one-shot HSE06 on r²SCAN+rVV10 orbitals and geometries gives a free-standing (111) slab of cubic (Fm-3m) HfO$_2$ with 5 cation layers (substitutional NH on O sites, 2 per side per 44 Å² cell) (remark: not checked against measurements; the film left that phase as it relaxed, and what it became depends on the search; the bare film was held to its symmetry) a substitution energy relative to the clean slab, per O replaced by NH, with NH$_3$ as reactant and H$_2$O as by-product (negative if exothermic) of 0.730 eV.
LAK on r²SCAN geometries gives an O atom (bonded to 3 Ga; 3.69 Å from the defect) at an O vacancy with two H 4.0 and 5.8 Å away (charge +2; as one H on metal and a hydroxyl; the missing O was bonded to 3 Ga; the metals nearest to the vacant site are Ga at 2.1 Å, Ga at 2.2 Å, Ga at 2.6 Å, Ga at 2.8 Å and Ga at 3.0 Å) in non-crystalline In-Ga oxide of metal composition In:Ga = 1:5 (remark: such values missed their lab check; a learned potential made the glass; includes a lasting rearrangement of the glass) a C_Q (e²qQ/h) of ¹⁷O of 5.71 MHz.
HISS gives a Ti substitutional on Hf in ordered Hf$_{0.5}$Zr$_{0.5}$O$_2$ (space group Pc, No. 7) (total magnetic moment 1 μB for q = +1 and 0 μB for q = 0) (remark: the same atoms are lower as another defect; such values missed their lab check) a photon energy of vertical emission on electron capture at charge +1, if radiative of 4.00 eV.
harmonic transition-state theory on optB88-vdW//rev-vdW-DF2 predicts that the reaction PF2* → PF* + F* on Rh(100) (remark: the same calculation in rev-vdW-DF2 missed its lab check on barriers) has a log10 of the forward rate constant in s⁻¹ at 200 °C of 8.1, a log10 of the forward rate constant in s⁻¹ at 300 °C of 8.9, a log10 of the forward rate constant in s⁻¹ at 400 °C of 9.5 and a log₁₀(k_−1/s⁻¹), reverse step, per site with θ = 1 for each reacting adsorbate, T = 300 °C of 3.7.